Fe2OF3 [#63] was studied in HSE06, where its computed bandgap equals 1.14 eV.